Calculated properties

| formula | symmetry | case | theory | density of states N(E) averaged over approximately E_F ± 0.4 eV [states/eV per atom] |
|---|---|---|---|---|
| CGeSi4Sn2 | No. 1 | Cm order with 100% unlike pairs | HISS | 0.120 |